Relaxed structures from a DFT study of an O vacancy near the interface of amorphous Al2O3 on amorphous SiO2

They can include metastable forms and reference structures, such as a clean host or a free molecule. Learned potentials proposed many of the starting structures, and made any amorphous part.

A reaction's end (Al52H2O147Si35, charge +2), relaxed in r2SCAN:
236
Lattice="11 0 0 0 11 0 0 0 24.3453" pbc="T T T"
Al 2.447 8.072 0.041
Al 2.601 2.937 0.141
Al 5.323 0.95 0.199
Si 7.208 7.353 0.177
Si 8.91 5.01 0.332
O 4.215 8.595 0.336
O 1.209 1.917 0.525
Al 5.976 4.706 0.54
O 4.059 2.105 0.717
Al 0.916 0.165 0.851
Al 10.672 2.766 0.901
O 2.261 9.993 0.875
Al 9.941 7.549 1.014
O 7.632 4.237 1.053
O 6.167 6.459 1.108
O 8.215 8.186 1.213
O 9.63 1.509 1.392
O 2.735 4.051 1.574
O 9.55 5.88 1.613
Al 3.877 9.848 1.621
O 2.013 7.63 1.718
O 5.199 10.982 1.722
Al 2.564 5.918 1.784
O 5.459 4.033 2.095
O 10.707 8.399 2.268
Al 4.033 3.053 2.399
O 0.157 3.689 2.35
Al 8.518 1.163 2.617
O 0.682 10.779 2.619
Al 1.49 9.065 2.708
Al 5.678 6.65 2.839
Al 7.654 9.001 2.832
O 7.546 10.724 2.788
Al 7.084 3.889 2.9
O 3.986 6.26 2.908
Al 10.147 4.968 3.021
O 7.044 2.096 3.121
O 6.152 8.25 3.175
O 3.24 9.643 3.248
Al 5.886 0.663 3.251
O 1.596 5.548 3.435
O 8.778 3.928 3.466
O 4.415 1.741 3.588
Al 1.348 3.708 3.678
Al 10.394 7.919 3.921
Al 0.348 0.746 3.998
O 6.479 5.504 4.002
O 9.594 1.293 4.115
O 3.194 3.766 4.098
O 8.816 8.664 4.133
O 1.577 1.98 4.167
O 9.915 6.259 4.176
Al 3.179 5.539 4.287
O 0.959 8.515 4.405
O 5.561 10.695 4.774
Al 9.427 2.945 4.861
O 10.97 3.925 4.939
Al 3.865 9.999 4.875
Al 3.279 2.096 4.983
Al 9.068 5.631 5.581
O 0.249 10.932 5.594
O 3.039 0.399 5.691
Al 6.192 6.066 5.741
O 4.001 5.771 5.78
O 3.187 8.713 5.827
O 8.352 4.018 5.909
Al 8.624 8.563 5.898
O 7.876 6.883 6.008
O 8.29 10.317 6.065
Al 1.237 8.429 6.167
Al 6.594 10.986 6.225
Al 9.648 0.461 6.255
O 10.034 2.183 6.415
O 10.292 8.108 6.401
O 6.913 1.652 6.561
O 3.538 2.905 6.63
O 5.47 7.438 6.637
Al 1.626 0.146 6.719
O 5.983 4.597 6.785
H 5.861 8.356 6.762
Al 10.902 3.86 6.865
O 10.256 5.524 6.852
O 1.863 6.993 6.931
Al 7.166 3.288 7.015
Al 3.674 7.43 7.023
Al 4.241 4.532 7.152
O 6.03 9.767 7.297
O 1.531 4.207 7.56
O 1.37 9.643 7.617
O 1.345 1.512 7.777
Al 9.915 6.961 7.876
O 9.787 0.231 8.046
Al 2.547 2.832 8.232
Al 1.691 5.845 8.249
O 3.643 5.941 8.277
O 8.751 8.389 8.435
O 10.201 3.344 8.537
O 3.734 8.696 8.517
Al 10.726 1.653 8.601
O 8.574 5.932 8.738
O 7.376 3.476 8.829
Al 5.326 9.406 8.822
O 4.265 3.664 8.915
O 0.249 6.716 8.965
Al 8.901 10.047 9.018
Al 2.226 9.339 9.166
H 7.395 10.653 9.231
Al 8.954 4.296 9.338
Al 7.728 7.304 9.428
O 6.155 8.073 9.702
O 5.157 10.991 9.667
Al 5.868 3.726 9.765
O 1.96 2.722 9.942
O 1.954 5.371 10.014
Al 3.822 5.388 10.122
O 2.444 10.859 10.051
O 10.92 1.112 10.298
O 5.657 5.345 10.386
Al 6.618 0.737 10.545
O 1.852 8.129 10.513
O 9.49 10.006 10.641
Al 0.654 6.696 10.705
O 8.271 1.287 10.842
Al 1.662 1.275 10.921
O 9.708 4.43 10.907
O 5.907 2.469 11.045
O 7.782 6.936 11.145
Al 4.058 10.844 11.103
Si 9.634 0.498 11.195
Al 1.615 3.989 11.233
O 4.016 6.861 11.207
Al 5.878 7.04 11.295
O 10.325 7.499 11.419
O 3.344 4.146 11.715
Si 2.992 8.02 11.738
O 3.806 9.34 11.858
O 5.796 0.009 11.954
O 3.11 1.008 12.095
O 0.965 2.528 12.243
O 7.553 4.025 12.207
O 0.976 5.455 12.203
Si 9.005 7.243 12.243
Si 9.097 4.442 12.41
Si 6.395 3.019 12.59
O 10.126 0.751 12.707
O 5.998 7.789 12.874
O 9.118 5.879 13.114
O 2.182 7.576 13.052
O 8.53 8.435 13.198
Si 10.764 2.121 13.334
O 5.286 3.913 13.349
Si 3.677 4.02 13.321
O 9.777 3.371 13.381
Si 6.06 0.305 13.54
O 6.83 1.749 13.49
Si 1.631 6.136 13.571
Si 3.209 1.112 13.752
Si 7.047 8.481 13.884
O 2.92 5.254 14.04
O 3.101 2.693 14.052
O 4.624 0.526 14.226
O 6.825 10.081 14.188
O 2.053 0.227 14.417
O 0.52 6.322 14.683
O 0.12 1.797 14.857
O 7.092 7.751 15.307
Si 0.996 0.644 15.596
O 0.158 10.389 16.112
Si 10.894 6.488 16.171
O 9.695 5.427 16.414
O 10.316 7.984 16.389
O 1.805 1.286 16.806
Si 6.841 7.832 16.897
O 5.357 7.243 17.145
O 1.094 6.221 17.2
Si 10.646 9.327 17.234
O 7.019 9.404 17.364
O 8.11 1.163 17.64
O 7.761 6.726 17.635
O 1.637 3.699 17.651
Si 8.764 5.469 17.755
O 3.146 8.252 17.842
O 8.083 3.98 17.909
O 9.4 9.938 18.036
Si 1.814 2.183 18.137
Si 7.925 10.565 18.114
Si 1.834 5.202 18.199
O 3.395 5.636 18.187
Si 4.184 7.062 18.207
O 0.693 8.965 18.394
Si 7.952 2.509 18.609
O 3.239 1.997 18.884
Si 2.196 8.965 18.93
O 9.709 5.904 18.996
O 2.643 10.484 19.12
O 0.678 1.652 19.193
O 6.486 2.255 19.285
O 7.274 10.741 19.601
O 1.14 5.239 19.669
O 4.732 7.246 19.738
O 9.028 2.504 19.846
Si 3.289 0.729 19.898
O 4.79 0.364 20.238
Si 6.296 0.908 20.187
Si 10.695 5.702 20.259
O 2.38 8.137 20.318
Si 0.719 1.25 20.784
Si 3.711 7.484 20.976
O 2.303 1.065 21.163
O 9.892 4.668 21.202
O 10.978 6.955 21.207
O 10.888 10.927 21.2
Si 9.57 3.107 21.261
O 10.99 2.413 21.638
O 6.582 1.254 21.713
O 3.421 6.098 21.754
O 4.382 8.514 22.03
O 8.474 2.85 22.432
O 9.878 8.902 22.41
Si 0.061 7.79 22.572
Si 10.111 10.488 22.574
O 8.696 0.238 22.782
Si 7.686 1.49 22.843
O 1.543 8.322 22.945
O 2.607 3.909 23.088
Si 3.499 5.243 23.113
Si 5.065 9.106 23.336
O 5.013 10.685 23.41
O 5.026 4.824 23.502
O 6.524 8.385 23.534
O 8.091 6.166 23.816
O 10.641 6.988 23.926
O 10.941 10.667 23.922
O 6.869 1.664 24.235
O 10.036 4.013 24.216
O 2.931 6.231 24.338

A reaction's end (Al52H2O147Si35, charge +2), relaxed in r2SCAN:
236
Lattice="11 0 0 0 11 0 0 0 24.3453" pbc="T T T"
Al 2.384 8.325 0.022
Al 5.399 0.932 0.103
Al 2.523 2.828 0.122
O 2.88 6.274 0.158
Si 7.15 7.327 0.236
O 4.189 8.648 0.336
O 1.071 1.881 0.408
Si 8.941 5.069 0.407
O 4.09 2.063 0.492
Al 6.032 4.716 0.552
O 2.348 10.213 0.626
Al 0.851 0.146 0.798
Al 10.546 2.725 0.884
O 7.692 4.275 1.148
O 6.084 6.45 1.155
Al 9.879 7.686 1.195
O 9.504 1.446 1.287
O 8.111 8.207 1.259
O 9.617 5.955 1.637
Al 3.831 9.957 1.579
O 5.163 0.112 1.723
O 1.859 7.89 1.677
O 2.682 3.627 1.768
Al 2.414 6.218 1.894
O 5.478 3.998 2.053
Al 4.213 2.839 2.153
O 10.96 3.483 2.437
Al 8.536 1.159 2.646
O 10.53 8.412 2.603
O 0.602 10.76 2.553
Al 7.451 8.977 2.843
O 7.514 10.725 2.819
Al 5.459 6.669 2.875
Al 1.268 9.093 2.853
Al 7.172 4.004 2.968
Al 10.357 5.077 3.001
O 1.288 5.455 3.045
O 5.85 8.342 3.012
O 7.105 2.17 3.12
O 3.721 6.323 3.128
Al 5.95 0.755 3.246
Al 1.569 3.555 3.182
O 3.094 9.76 3.171
O 4.437 1.891 3.634
O 8.788 4.296 3.704
O 1.682 1.854 3.873
O 6.414 5.522 3.892
Al 0.313 0.762 3.982
O 9.575 1.195 4.092
O 8.426 8.289 4.132
Al 10.226 7.887 4.328
O 10.204 6.155 4.371
O 2.742 3.919 4.5
O 0.993 8.478 4.515
Al 2.957 5.645 4.674
Al 3.885 10.16 4.67
O 5.567 10.712 4.681
Al 3.172 2.204 4.972
Al 9.123 5.056 5.337
O 0.233 10.762 5.54
O 3.022 0.418 5.62
Al 9.44 2.071 5.619
O 10.972 2.885 5.618
O 4.393 5.585 5.683
Al 6.209 5.843 5.682
O 3.593 8.696 5.652
Al 7.908 8.075 5.824
Al 1.898 8.209 5.95
O 8.011 6.254 6.024
O 8.474 3.468 6.129
O 1.937 6.473 6.093
O 8.005 9.867 6.209
Al 6.547 10.886 6.179
O 6.123 7.598 6.26
O 9.875 8.189 6.258
Al 1.619 0.014 6.587
O 6.64 1.519 6.577
Al 9.757 10.12 6.627
O 10.307 5.306 6.736
O 3.596 2.838 6.775
O 6.104 4.482 6.925
Al 4.737 8.405 6.94
O 9.479 0.928 6.989
Al 7.093 3.055 7.101
Al 10.994 3.772 7.068
Al 4.342 4.512 7.154
O 5.625 9.925 7.305
O 1.741 9.377 7.372
Al 9.773 6.713 7.646
O 1.587 4.148 7.657
O 1.306 1.279 7.768
Al 1.827 5.88 7.833
O 3.628 6.07 8.074
Al 2.44 2.672 8.162
Al 10.567 1.118 8.412
O 10.382 10.145 8.382
H 7.673 10.269 8.443
O 10.207 2.963 8.477
O 0.414 6.81 8.582
O 8.758 7.965 8.59
O 3.995 8.765 8.602
O 8.681 5.57 8.756
O 7.338 3.204 8.916
Al 5.526 9.646 9.022
O 4.407 3.934 9.061
Al 2.406 9.346 9.053
H 7.709 10.665 9.074
Al 8.971 3.916 9.303
Al 7.576 6.835 9.379
Al 9.751 9.007 9.596
O 6.317 8.245 9.718
O 5.296 0.239 9.77
Al 6.006 3.952 9.795
Al 3.885 5.571 9.779
O 2.075 2.651 9.911
O 2.037 5.39 9.89
O 6.057 5.704 10.009
O 2.506 10.855 9.996
O 10.852 0.94 10.245
Al 0.791 6.675 10.394
O 1.965 8.115 10.371
O 8.189 1.259 10.632
Al 6.487 1.178 10.765
Al 1.594 1.248 10.87
O 9.462 4.093 10.948
O 10.325 7.669 10.907
O 9.246 9.963 10.928
Al 1.749 4.003 11.132
O 4.16 6.805 11.111
O 7.845 6.985 11.139
Al 4.053 10.918 11.132
Si 9.516 0.512 11.164
O 6.024 2.879 11.271
Al 5.98 7.304 11.262
Si 3.111 7.982 11.6
O 4.003 9.274 11.597
O 3.352 4.07 11.825
O 0.991 5.579 12.012
O 5.685 0.298 12.069
O 0.923 2.55 12.128
Si 9.123 7.372 12.061
O 2.987 0.891 12.177
Si 9.135 4.509 12.465
O 9.918 0.96 12.653
O 7.549 4.368 12.757
O 9.518 6.023 12.82
O 6.099 8.005 12.837
Si 6.382 3.308 12.898
O 2.307 7.595 12.928
O 8.686 8.455 13.161
Si 10.756 2.213 13.281
Si 3.562 4.009 13.424
Si 1.582 6.214 13.45
O 9.914 3.554 13.485
O 6.793 1.928 13.644
O 5.17 4.067 13.617
Si 6.064 0.458 13.653
Si 3.176 1.056 13.834
Si 7.192 8.624 13.846
O 3.045 2.636 14.118
O 2.709 5.223 14.065
O 6.987 10.244 14.096
O 4.617 0.528 14.347
O 2.07 0.135 14.527
O 0.482 6.555 14.544
O 0.161 1.774 14.758
O 7.141 7.895 15.265
Si 0.96 0.651 15.612
Si 10.911 6.576 16.077
O 0.069 10.442 16.133
O 9.735 5.486 16.323
O 10.297 8.037 16.396
O 1.721 1.332 16.825
Si 6.881 7.909 16.867
O 1.154 6.262 17.037
O 5.396 7.353 17.163
Si 10.643 9.357 17.269
O 7.08 9.474 17.34
O 7.779 6.749 17.537
O 8.179 1.198 17.613
O 1.684 3.764 17.617
Si 8.831 5.537 17.693
O 8.207 4.026 17.902
O 3.231 8.389 17.907
Si 1.825 2.255 18.134
Si 1.86 5.288 18.111
O 3.416 5.733 18.101
O 9.431 9.952 18.131
Si 7.971 10.618 18.129
Si 4.221 7.144 18.228
O 0.743 8.98 18.367
Si 8.016 2.547 18.584
O 3.274 2.015 18.812
O 9.775 6.076 18.894
Si 2.213 9.016 18.989
O 0.723 1.779 19.241
O 6.524 2.319 19.213
O 2.576 10.539 19.288
O 1.153 5.364 19.575
O 7.292 10.811 19.593
O 9.051 2.464 19.846
O 4.711 7.206 19.789
Si 3.316 0.819 19.912
O 4.822 0.433 20.194
Si 6.32 0.996 20.153
Si 10.704 5.787 20.195
O 2.353 8.103 20.321
Si 0.801 1.413 20.843
O 9.812 4.724 21.011
Si 3.673 7.463 21.021
O 2.399 1.29 21.19
Si 9.578 3.171 21.221
O 0.045 0.075 21.315
O 10.982 6.899 21.296
O 0.029 2.578 21.647
O 6.593 1.381 21.67
O 3.374 6.132 21.882
O 4.333 8.547 22.026
O 9.884 8.986 22.144
O 8.499 2.946 22.41
Si 10.118 10.524 22.546
Si 10.995 7.874 22.572
O 8.732 0.337 22.683
Si 7.715 1.578 22.797
O 1.509 8.341 22.904
O 2.505 3.994 23.236
Si 3.443 5.294 23.263
Si 5.076 9.072 23.326
O 5.173 10.644 23.354
O 6.487 8.285 23.509
O 4.972 4.839 23.584
O 8.034 6.14 23.879
O 10.486 7.298 24.004
O 10.798 10.478 23.998
O 6.901 1.733 24.188
O 10.049 4.074 24.24

A reaction's end (Al52H2O147Si35, charge +2), relaxed in r2SCAN:
236
Lattice="11 0 0 0 11 0 0 0 24.3453" pbc="T T T"
Al 2.409 8.374 0.015
Al 5.386 0.991 0.114
Al 2.538 2.905 0.119
O 2.905 6.333 0.163
Si 7.157 7.398 0.231
O 4.212 8.69 0.337
O 1.088 1.949 0.381
Si 8.942 5.138 0.404
O 4.105 2.149 0.508
Al 6.048 4.793 0.573
O 2.382 10.27 0.594
Al 0.891 0.209 0.743
Al 10.558 2.8 0.845
O 9.494 1.525 1.202
O 7.7 4.333 1.153
O 6.105 6.525 1.173
Al 9.886 7.748 1.186
O 8.124 8.289 1.236
O 9.59 6.027 1.643
Al 3.849 10.007 1.571
O 5.162 0.177 1.731
O 1.889 7.965 1.677
O 2.682 3.721 1.756
Al 2.424 6.287 1.899
O 5.483 4.095 2.08
Al 4.21 2.939 2.166
O 10.959 3.548 2.407
O 0.635 10.854 2.503
Al 8.533 1.245 2.564
O 10.54 8.511 2.57
Al 7.448 9.073 2.801
Al 1.28 9.18 2.829
O 7.516 10.817 2.784
Al 5.477 6.753 2.896
Al 7.17 4.085 2.987
Al 10.36 5.147 2.992
O 1.25 5.539 2.997
O 5.85 8.436 2.987
O 7.117 2.251 3.119
Al 5.954 0.841 3.242
Al 1.564 3.672 3.176
O 3.732 6.417 3.151
O 3.092 9.859 3.157
O 4.439 1.977 3.631
O 8.797 4.355 3.71
Al 0.336 0.87 3.908
O 1.68 1.986 3.895
O 6.405 5.597 3.946
O 9.607 1.321 3.988
O 8.424 8.395 4.089
O 10.178 6.26 4.339
Al 10.22 7.989 4.291
O 2.796 4.051 4.445
O 0.98 8.574 4.492
Al 3.875 10.299 4.648
Al 3.031 5.754 4.713
O 5.569 10.829 4.696
Al 3.179 2.336 4.982
Al 9.127 5.173 5.333
Al 9.408 2.337 5.419
O 10.9 3.219 5.476
O 0.265 10.895 5.471
O 3.029 0.539 5.612
O 3.563 8.831 5.619
Al 6.219 5.931 5.75
O 4.394 5.724 5.811
Al 7.896 8.206 5.774
Al 1.873 8.343 5.936
O 8.375 3.62 6.089
O 8.027 6.387 6.052
O 1.983 6.599 6.072
O 7.986 10.017 6.149
Al 6.517 0.024 6.221
O 6.119 7.722 6.167
O 9.858 8.343 6.202
Al 9.724 10.381 6.425
Al 1.621 0.165 6.572
O 6.549 1.634 6.715
O 3.518 2.965 6.722
O 10.305 5.437 6.723
O 9.487 1.184 6.762
Al 4.741 8.528 6.857
Al 10.963 3.886 7.052
O 6.081 4.604 7.054
Al 7.091 3.167 7.171
Al 4.307 4.574 7.246
O 5.655 9.977 7.309
O 1.691 9.52 7.351
Al 9.788 6.88 7.559
O 1.27 1.426 7.744
O 1.52 4.232 7.725
Al 1.8 5.955 7.749
O 10.105 10.438 8.235
Al 10.501 1.29 8.299
Al 2.496 2.816 8.268
O 3.49 5.903 8.321
O 10.118 3.068 8.427
O 0.44 6.956 8.433
O 8.726 8.042 8.535
O 4.003 8.759 8.533
O 8.694 5.637 8.755
O 7.318 3.288 9
O 4.211 3.666 9.03
Al 2.419 9.393 8.995
Al 5.628 9.537 9.007
Al 8.885 9.634 9.142
H 7.389 10.241 9.128
Al 8.957 4.011 9.368
Al 7.689 6.906 9.401
O 6.256 7.992 9.697
O 5.214 0.074 9.786
Al 5.806 3.742 9.829
O 1.898 2.717 9.978
O 2.495 10.875 9.976
Al 3.661 5.358 10.109
O 10.809 0.958 10.19
O 1.731 5.454 10.221
Al 0.67 6.877 10.199
O 1.87 8.235 10.285
O 5.622 5.378 10.36
O 8.18 1.148 10.641
Al 6.464 0.935 10.732
Al 1.597 1.234 10.86
O 9.343 9.894 10.901
O 9.684 4.106 10.955
O 7.755 6.694 11.144
O 3.978 6.876 11.133
O 10.28 7.305 11.115
Si 9.566 0.55 11.162
O 5.862 2.573 11.212
Al 4.005 10.809 11.157
Al 1.502 3.958 11.306
Al 5.829 7.001 11.259
Si 2.885 7.976 11.617
O 3.297 4.167 11.731
H 9.047 9.383 11.725
O 3.682 9.298 11.891
O 5.725 0.03 12.055
O 3.076 0.977 12.11
Si 9.043 7.055 12.1
O 0.867 2.299 12.227
O 7.556 4.079 12.389
Si 9.157 4.328 12.472
O 0.83 4.922 12.625
O 9.911 0.726 12.701
O 1.898 7.367 12.712
Si 6.367 3.112 12.753
O 6.039 7.84 12.788
O 8.59 8.399 12.938
O 9.27 5.82 13.082
Si 3.618 4.084 13.345
Si 10.706 2.013 13.37
O 9.72 3.255 13.503
O 5.232 3.987 13.462
Si 6.045 0.332 13.626
O 6.815 1.777 13.557
Si 1.533 6.006 13.573
Si 3.189 1.133 13.763
Si 7.112 8.492 13.787
O 3.043 2.721 14.027
O 2.963 5.363 14.081
O 6.924 10.095 14.115
O 4.612 0.57 14.303
O 2.078 0.212 14.453
O 0.549 6.494 14.719
O 0.048 1.633 14.874
O 7.189 7.772 15.213
Si 1.025 0.595 15.643
Si 10.931 6.534 16.206
O 0.261 10.313 16.184
O 9.775 5.419 16.42
O 10.27 7.988 16.483
O 1.799 1.339 16.809
Si 6.916 7.861 16.828
O 5.41 7.358 17.136
O 1.157 6.282 17.203
Si 10.681 9.309 17.322
O 7.151 9.431 17.27
O 7.782 6.707 17.545
O 8.17 1.186 17.61
O 1.761 3.764 17.638
Si 8.833 5.501 17.754
O 3.239 8.383 17.902
O 8.183 4.005 17.954
Si 1.88 2.246 18.134
O 9.474 9.994 18.119
Si 7.987 10.596 18.101
Si 1.898 5.269 18.205
O 3.45 5.739 18.19
Si 4.254 7.157 18.232
O 0.728 8.911 18.462
Si 8.009 2.516 18.606
O 3.316 1.989 18.834
O 9.767 6.057 18.959
Si 2.226 8.991 19.002
O 0.753 1.773 19.219
O 6.521 2.272 19.232
O 2.576 10.523 19.273
O 7.278 10.755 19.556
O 1.155 5.272 19.653
O 4.78 7.269 19.781
Si 3.329 0.784 19.923
O 9.056 2.431 19.861
O 4.827 0.378 20.222
Si 6.327 0.939 20.158
Si 10.71 5.746 20.245
O 2.396 8.085 20.331
Si 0.808 1.399 20.82
Si 3.74 7.497 21.017
O 9.792 4.702 21.057
O 2.399 1.253 21.191
Si 9.587 3.141 21.235
O 0.017 0.073 21.268
O 0.016 6.864 21.334
O 0.055 2.57 21.634
O 6.623 1.331 21.669
O 3.451 6.171 21.883
O 4.359 8.607 22.018
O 9.912 8.971 22.139
O 8.531 2.894 22.434
Si 10.129 10.515 22.524
Si 0.028 7.872 22.579
O 8.722 0.281 22.698
Si 7.728 1.538 22.811
O 1.535 8.364 22.899
O 2.525 4.058 23.224
Si 3.473 5.349 23.271
Si 5.083 9.135 23.326
O 5.138 10.708 23.367
O 6.5 8.359 23.504
O 4.995 4.885 23.605
O 8.029 6.203 23.875
O 10.52 7.317 24.019
O 10.841 10.512 23.961
O 6.914 1.73 24.196
O 10.053 4.159 24.217

A reaction's end (Al52H2O147Si35, charge +2), relaxed in r2SCAN:
236
Lattice="11 0 0 0 11 0 0 0 24.3453" pbc="T T T"
Al 2.072 8.93 0.002
Al 5.409 1.054 0.05
Al 2.477 2.848 0.079
Si 7.052 7.448 0.232
O 3.916 8.956 0.246
O 0.943 2.012 0.315
O 3.04 6.148 0.311
O 4.095 2.157 0.431
Si 8.855 5.233 0.393
Al 5.967 4.821 0.573
O 2.124 10.596 0.741
Al 10.516 2.903 0.879
Al 0.446 0.418 1.024
Al 9.855 7.846 1.119
O 7.636 4.403 1.151
O 6.023 6.554 1.181
O 8.068 8.333 1.194
O 9.685 1.433 1.334
Al 3.686 10.243 1.537
O 9.514 6.118 1.627
O 1.782 8.143 1.589
O 5.127 0.247 1.681
O 2.621 3.543 1.751
Al 2.388 6.489 1.864
Al 4.184 2.886 2.119
O 5.419 4.094 2.076
O 10.891 3.564 2.481
O 10.482 8.586 2.541
Al 8.537 1.195 2.617
O 7.475 10.797 2.729
O 0.485 0.009 2.783
O 1.222 5.567 2.826
Al 7.444 9.054 2.8
Al 7.121 4.093 2.95
Al 10.355 5.22 2.905
Al 5.428 6.795 2.897
Al 1.2 9.347 2.85
O 7.103 2.253 3.006
O 5.846 8.452 3.022
Al 1.572 3.72 3.138
O 3.044 9.962 3.141
Al 5.946 0.854 3.183
O 3.678 6.532 3.178
O 4.419 1.974 3.634
O 8.722 4.393 3.71
O 6.343 5.612 3.94
O 1.647 2.073 3.961
O 8.413 8.313 4.066
O 9.359 1.168 4.163
Al 10.232 7.993 4.249
Al 0.182 1.104 4.26
O 10.203 6.254 4.3
O 0.985 8.576 4.449
O 2.799 4.103 4.454
Al 3.869 10.349 4.614
Al 3.106 5.785 4.713
O 5.576 10.854 4.655
Al 3.139 2.352 4.977
Al 9.157 5.146 5.267
O 3.635 8.825 5.528
O 3.005 0.542 5.625
O 10.791 2.498 5.644
O 0.199 10.793 5.604
Al 9.06 1.895 5.747
Al 6.209 5.914 5.73
Al 7.952 8.13 5.766
Al 1.947 8.297 5.843
O 4.399 5.795 5.893
O 1.94 6.554 5.908
O 8.078 6.295 6.103
O 8.045 9.899 6.133
Al 6.655 10.972 6.071
O 7.121 1.651 6.225
O 6.192 7.707 6.176
O 9.873 8.21 6.185
O 8.672 3.61 6.313
Al 1.617 0.044 6.582
O 10.477 5.319 6.593
Al 9.798 10.082 6.65
O 3.506 2.943 6.833
Al 4.826 8.598 6.77
O 6.066 4.474 6.892
Al 10.686 3.595 6.979
O 9.394 0.81 7.139
Al 7.173 3.173 7.127
O 5.7 10.104 7.248
Al 4.275 4.581 7.306
O 1.805 9.394 7.289
Al 1.474 5.744 7.433
Al 9.703 6.678 7.515
O 1.29 4.007 7.598
O 1.274 1.201 7.84
Al 2.257 2.672 8.173
O 3.122 5.74 8.22
O 0.364 6.84 8.376
O 4.102 8.752 8.429
O 10.436 10.035 8.396
H 7.679 10.411 8.433
Al 10.545 1.014 8.48
O 10.133 2.832 8.518
O 8.758 7.912 8.524
O 8.81 5.497 8.721
O 7.345 3.205 8.916
Al 2.51 9.322 8.934
Al 5.631 9.599 8.954
O 4.475 3.987 9.143
H 7.719 10.395 9.179
Al 9.016 3.859 9.376
Al 7.686 6.754 9.4
Al 9.716 8.949 9.576
O 6.349 8.179 9.667
O 5.34 0.138 9.775
Al 6.052 3.98 9.862
O 2.015 2.631 9.96
Al 3.416 5.234 9.983
O 2.578 10.779 9.962
O 6.37 5.659 10.099
Al 0.741 6.796 10.094
O 2.032 8.06 10.141
O 10.854 0.793 10.287
O 1.608 5.305 10.295
O 8.215 1.24 10.637
Al 6.507 1.102 10.768
Al 1.631 1.133 10.855
O 10.408 7.679 10.883
O 9.122 9.885 10.887
O 9.657 4.066 10.964
O 4.149 6.657 10.956
O 7.983 7.072 11.113
Al 4.093 10.771 11.144
Si 9.488 0.409 11.186
O 6.063 2.807 11.248
Al 6.011 7.194 11.182
Al 1.53 3.835 11.397
Si 3.073 7.806 11.456
O 3.93 9.12 11.62
O 3.338 4.123 11.718
O 5.717 0.197 12.066
O 3.063 0.829 12.141
Si 9.215 7.361 12.088
O 0.887 2.253 12.191
Si 9.264 4.459 12.479
O 7.644 4.34 12.639
O 2.066 7.269 12.579
O 9.849 0.767 12.707
O 0.958 4.826 12.737
Si 6.505 3.254 12.837
O 9.634 5.993 12.814
O 6.145 7.912 12.764
O 8.737 8.401 13.216
Si 10.688 2.024 13.332
Si 3.676 4.08 13.335
O 9.813 3.352 13.492
O 5.28 4.027 13.501
Si 6.11 0.422 13.64
O 6.899 1.865 13.577
Si 1.654 5.993 13.576
Si 3.23 1.112 13.784
Si 7.195 8.547 13.814
O 3.078 2.708 13.975
O 3.081 5.372 14.097
O 6.973 10.166 14.09
O 4.675 0.621 14.335
O 2.144 0.211 14.529
O 0.692 6.585 14.696
O 0.091 1.653 14.825
O 7.086 7.825 15.237
Si 1.015 0.608 15.64
O 0.216 10.323 16.124
Si 0.001 6.543 16.162
O 9.823 5.433 16.321
O 10.324 7.978 16.474
Si 6.906 7.863 16.85
O 1.714 1.32 16.871
O 1.189 6.237 17.189
O 5.437 7.316 17.229
Si 10.701 9.32 17.289
O 7.144 9.431 17.304
O 7.832 6.705 17.485
O 8.201 1.181 17.598
O 1.698 3.723 17.747
Si 8.875 5.491 17.659
O 8.225 3.993 17.859
O 3.263 8.356 17.941
O 9.488 9.975 18.103
Si 8.009 10.593 18.097
Si 1.841 2.195 18.208
Si 1.905 5.247 18.233
O 3.462 5.693 18.204
Si 4.258 7.116 18.29
O 0.769 8.977 18.424
Si 8.053 2.529 18.569
O 3.305 1.952 18.85
O 9.805 6.01 18.881
Si 2.243 8.976 19.027
O 6.579 2.294 19.233
O 0.77 1.658 19.326
O 2.637 10.477 19.395
O 7.329 10.77 19.562
O 1.184 5.333 19.688
O 9.112 2.489 19.82
O 4.744 7.213 19.85
Si 3.368 0.782 19.974
O 4.883 0.422 20.24
Si 6.385 0.958 20.155
Si 10.71 5.789 20.204
O 2.338 8.02 20.326
Si 0.869 1.394 20.949
O 9.827 4.754 21.059
Si 3.682 7.488 21.06
Si 9.62 3.191 21.204
O 10.916 6.987 21.233
O 2.475 1.286 21.26
O 0.172 0.089 21.593
O 0.07 2.609 21.642
O 6.718 1.305 21.669
O 3.401 6.217 21.99
O 4.27 8.7 21.958
O 9.804 9.036 22.199
O 8.537 2.973 22.389
Si 10.93 7.902 22.538
Si 10.143 10.514 22.719
Si 7.772 1.62 22.82
O 8.832 0.419 22.872
O 1.416 8.473 22.857
O 2.52 4.023 23.202
Si 3.48 5.307 23.327
Si 4.928 9.232 23.294
O 5.119 10.798 23.289
O 5.03 4.823 23.525
O 6.299 8.403 23.575
O 7.931 6.272 23.854
O 10.457 7.279 23.964
O 6.947 1.802 24.2
O 10.729 10.3 24.231
O 9.954 4.212 24.254
